DD-r²SCAN predicts that the complex formed by substitutional Ga and substitutional S in germanium (net spin 1 μB at charge 0 and 0 μB at charge -1) (remark: it has rearranged away from the named sites) has a total mass-weighted distortion ΔQ (0/-1) of 6.15 amu^½ Å and a largest shift in atomic position between the relaxed 0 and -1 charge states of 0.75 angstrom.
HISS predicts that a Si vacancy near the interface of SiO2 on relaxed Si0.5Ge0.5(001) (0.8 Å into the Si0.5Ge0.5 from interface 2, at a site bonded to 1 Ge + 2 O + 1 Si, Fermi level at the VBM of Si0.5Ge0.5, against Si) (remark: one site in one model; includes a wider rearrangement of the stack; not checked against measurements) has a formation energy, charge state +2 of 3.40 eV and a formation energy, charge state +1 of 3.11 eV.
HSE06 hybrid DFT gives S on C's site next to interstitial H in C (space group Fd-3m) (in its lowest form at each charge) (remark: a charge isn't stable at this strain) a (0/-1) transition level above the valence band maximum under -2% biaxial (001) in-plane strain, for the lowest-energy orientation of 5.157 eV and a (0/-1) transition level above the valence band maximum under +2% biaxial (001) in-plane strain, for the lowest-energy orientation of 4.841 eV.
r²SCAN on HSE06 geometries predicts that the complex formed by Be substituting for Ga and In substituting for Ga in β-gallium sesquioxide (charge 0, spin 1/2, on the Ga site with 4 O at a mean 1.84 Å and the Ga site with 6 O at a mean 2.00 Å, about C1 symmetry, nucleus: O with 3 Ga at 1.83 to 1.95 Å, 2.96 Å from the atom with the most spin) has a ¹⁷O quadrupole coupling constant of 4.86 MHz and a spin density integrated over the atom's Voronoi cell of 0.027 electrons.
r²SCAN+rVV10 gives the band of the symmetric Si-C stretch of CH3 bonded to Si (one mode per cell) at the reacting site after the step O-H* + SiMe3(NMe2) → O-SiMe3* + HNMe2 on hydroxylated monoclinic ZrO2(001), with 7.5 bridging OH per nm² (1.1 nm² cell) (remark: the product may have lower forms) an average length of the stretching bonds of 1.869 angstrom and a bond-projected interatomic force constant in Cartesian coordinates of 14.6 eV/Å².
HSE06 hybrid DFT gives interstitial O in amorphous In-Ga-Zn oxide (In:Ga:Zn = 1:4:1) (at a site where it rests at charge 0 as a peroxide ion, with O bonded to Ga at 2.06 Å, In at 2.26 Å, Zn at 2.29 Å, and O bonded to Ga at 1.97 Å, In at 2.17 Å) (remark: a learned potential made the glass; not checked against measurements, and a related check on crystals missed; a single hole may be bound too weakly; one site in one model) a (−1/−2) double acceptor level above the valence band of 1.24 eV.
r2SCAN meta-GGA gives a Si vacancy near the SiO2/4H-SiC interface, with SiO2 on both polar faces (0.7 Å into the 4H-SiC from interface 1, the Si face, (0001), of 4H-SiC against SiO2) (remark: one site in one model; the same calculation in HSE06 missed its lab check) an ε(-2/-3) − E_VBM, 4H-SiC of 2.46 eV.
DFT (PBEsol) gives the band of the Si-H stretch of SiH bonded to two Ge and Si (one mode per cell) at the reacting site after the step SiH3CH3(g) → SiH2CH3* + H* (at the two atoms of one dimer (bare Si and bare Si)) on clean (001) surface of Si0.5Ge0.5, 2×1-reconstructed (2.5 nm² cell) (remark: not checked against measurements; the product may have lower forms) an IIR per cell (E ⊥ surface) of 10 km/mol.
r²SCAN ΔSCF on HSE06 geometries predicts that a Ga atom (bonded to 3 N at 1.87 to 1.88 Å; 0.0 Å from the defect's centre; 1.2 Å into the GaN from the interface at the Ga face (0001) of GaN) at a Ga dangling bond (backed by three N) (charge +1; 1.2 Å into the GaN from the interface at the Ga face (0001) of GaN) in a stack of HfO2/GaN(0001) (remark: atoms' shifts narrowly missed their lab check; one small model of the interface) has a Ga 2p binding energy shift referenced to the average in the interior of defect-free GaN of 1.29 eV.
r²SCAN+rVV10 gives monolayer WSe2 on a polar monolayer of α-In2Se3-type Ga2Se3 (2×2 on √3×√3 cells, rotated by 30°, the polar layer strained to fit) (remark: not checked against measurements) an unsigned potential step across a free-standing α-In2Se3-type Ga2Se3 layer on this lattice of 1.255 V.
rev-vdW-DF2 gives SiH3SiHSiH3 adsorbed on Si-terminated PtSi(011) (axes b < a < c) precovered with 3.8 CH3 per nm² (1.58 nm² cell) a minimum Si(ads)-Si(surf) bond distance of 2.36 angstrom, a maximum Si–H bond distance in the adsorbate of 1.50 angstrom and a maximum Si-Si bond length within the adsorbate of 2.36 angstrom.
ωB97M-V/C-PCM//B3LYP-D4 predicts that wet etching of the B-O bond of [BF3-OSiH3]⁻ by water (cluster model of borosilicate glass) (3 further explicit waters, in pure water, direct path with no adduct) (remark: this method missed its lab check) has a ΔG‡(25 °C, largest rise from reactants or any earlier minimum) of 163.2 kJ/mol and a log10 of the per-bond transition state theory rate in s⁻¹ at 25 °C in pure H2O of -15.8.
r2SCAN meta-GGA gives the complex formed by N substituting for O and interstitial H in indium gallium zinc oxide (space group P2/m, no. 10) (with its cations ordered, on the O site with 2 Ga + 2 Zn neighbours at a mean 2.03 Å, net spin 1 μB at charge +3 and 0 μB at charge +2, in a metastable form at charge +2) (remark: one charge is never the lowest (negative U); the pair isn't bound at some charges; one charge would lose its carrier to a band; such values missed their lab check) an effective mode energy in charge state +3, one-dimensional +3/+2 configuration coordinate of 27 meV, an energy released on relaxing charge state +2 from the equilibrium geometry of charge state +3 to its own of 1.34 eV, a mean number of phonons emitted (Huang–Rhys factor) on relaxing in charge state +2 from the charge +3 geometry of 37 and an effective mode energy in charge state +2, one-dimensional +3/+2 configuration coordinate of 33 meV.
RPBE//rev-vdW-DF2 predicts that the reaction Ru(tmm)(CO)3(g) + HCHO(g) → Ru(s) + CH3CCH(g) + 1/2 C2H2(g) + 4 CO(g) + 3/2 H2(g) (tmm: trimethylenemethane) (remark: this method missed its lab check, putting depositions too far uphill) has a reaction energy (electronic) of 4.94 eV, a reaction free energy at 200 °C with each gas at 1 bar of 0.88 eV, a reaction free energy at 300 °C with each gas at 1 bar of 0.15 eV and a reaction free energy at 400 °C with each gas at 1 bar of -0.58 eV.
r²SCAN ΔSCF on r²SCAN+rVV10 geometries predicts that a C atom (in C3NiO3; bonded to O and Ni) of the adsorbed product of the step Ni(CO)4 → Ni(CO)3* + CO* on bare W(110) surface (coverage 0.88 per nm²) (remark: not checked against measurements; the product may have lower forms) has a C 1s BE shift (adsorbate-free surface WF added, ref. C bound to O and Ni in Ni(CO)4 gas) of -3.13 eV, an initial-state part of the C 1s shift (relative to C bonded to O and Ni in gaseous Ni(CO)4, after adding the adsorbate-free surface's work function) of -0.20 eV and a final-state (screening) part of the C 1s shift (relative to C bonded to O and Ni in gaseous Ni(CO)4, after adding the adsorbate-free surface's work function) of -2.93 eV.
LAK on r²SCAN geometries gives an O atom (bonded to 1 In and 2 Ga; 2.97 Å from the defect) at an O vacancy holding two H (charge +2; as one H on metal and a hydroxyl; the missing O was bonded to 1 In and 2 Ga; nearest metals Ga at 1.8 Å, In at 2.2 Å, Ga at 2.5 Å, Ga at 3.4 Å and Ga at 3.8 Å) in amorphous In-Ga-Zn oxide (In:Ga:Zn = 2:3:1) (remark: such values missed their lab check; a learned potential made the glass) a ¹⁷O quadrupolar coupling constant C_Q of 4.11 MHz.
harmonic transition-state theory on optB88-vdW//rev-vdW-DF2 predicts that the reaction CuCl* → Cu* + Cl* on Al-terminated θ-CuAl2(001) precovered with 6.2 C2H5 per nm² (1.46 nm² cell) (remark: the same calculation in rev-vdW-DF2 missed its lab check on clean surfaces' barriers; the surface itself rearranges; the layer has a lower arrangement that the search missed) has a lg(k_fwd/s⁻¹) at 200 °C of 7.1, a lg(k_fwd/s⁻¹) at 300 °C of 8.1 and a lg(k_fwd/s⁻¹) at 400 °C of 8.8.
DFT-LDA gives rock-salt SrO with 2 Ba for Sr in 16 formula units (one quasi-random cell, stress-free, space group Fmmm, pseudocubic axes a ≤ b ≤ c) (remark: the same calculation in PBEsol on the r2SCAN+rVV10 structure missed its lab check) an optical dielectric constant ε_opt (E ∥ a) of 3.94, a b-axis optical permittivity of 3.94 and an ε^∞_cc of 3.94.
r²SCAN+rVV10//rev-vdW-DF2 predicts that Rh(hfac)(CO)2* → Rh(hfac)(CO)* + CO* on Rh(111) with 10.2 Si atoms nm⁻² preadsorbed (1.57 nm² cell, hfac: hexafluoroacetylacetonate) (remark: the same calculation in rev-vdW-DF2 missed its lab check on clean surfaces' barriers; the surface itself rearranges; the barrier may be too high, as the path starts above the reactants' lowest state; the slab's lower magnetic state isn't used) has an energy barrier for the surface reaction from the adsorbed initial state of 1.42 eV.
PBEsol on HSE06 geometries predicts that Ta substituting for Si in 4H-carborundum (space group P63mc, no. 186) (4H polytype, charge -1, spin 1, on the quasi-cubic site of Si, about C3v symmetry, nucleus: C with 3 Si at 1.83 to 1.84 Å and 1 Ta at 2.07 Å, 2.07 Å from the atom with the most spin, mean of 3 alike) has a spin density integrated over the atom's Voronoi cell of 0.064 electrons.
harmonic transition-state theory on r²SCAN+rVV10//rev-vdW-DF2 gives the reaction CCHCHCC* → CCHCHC* + C* on Ir(100) (remark: the same calculation in rev-vdW-DF2 missed its lab check on barriers) a lg(k_fwd/s⁻¹) at 200 °C of -1.7, a lg(k_fwd/s⁻¹) at 300 °C of 1.0, a lg(k_fwd/s⁻¹) at 400 °C of 2.9 and a base-10 logarithm of the per-site reverse rate constant in s⁻¹ at 300 °C and unit coverages of -4.4.
PBE0-D3(BJ)//ωB97X-D3(BJ) predicts that the product complex of the gas-phase protolysis Co(Me-amd)2 + HCOOH → Co(Me-amd)(HCOO) + HMe-amd (quartet; HMe-amd: N,N'-dimethylacetamidine, Me-amd: N,N'-dimethylacetamidinate) (remark: not checked against measurements) has an enthalpy change from the free reactants at 298 K of -130.9 kJ/mol.
ωB97M-V//ωB97X-D3(BJ) predicts that the reaction of GeH4 with PH3 to form GeH3PH2 and H2 in the gas phase (remark: this method missed its lab check on activation energies) has a Δ‡H at 298 K (singlet PES, referenced to separated reactants) of 258.6 kJ/mol.
r2SCAN meta-GGA gives Bi diffusion via vacancies in dititanium nitride (space group P42/mnm, no. 136) (on Ti's site, paired with a vacancy of Ti) a local magnetic moment on Bi in the most stable configuration of 0 μB, a relaxation volume Ω_rel of the lowest-energy state of 5.4 Å³, a shortest Bi-Ti distance in the lowest-energy state of 2.61 angstrom and a shortest Bi-N distance in the lowest-energy state of 2.95 angstrom.